Within DFT-r2SCAN, substitutional Ru on Si sites at the WSi$_{2}$(110)/TiN(111) interface (tetragonal WSi$_{2}$, Ti-terminated TiN) (lowest-energy site, one solute atom per 0.71 nm², 4:9 surface unit cell match, twist angle 0.2°, TiN strain 1.2% and 0.4%) (remark: an idealized interface, with no sites tried inside the TiN) is found to have a V$_{Voronoi}$ of the Ru solute of 14.5 Å3.